DFT results

Sc2OsCu intermetallic (space group P4/mmm, no. 123) by HSE06 → heat of formation -0.47 eV atom⁻¹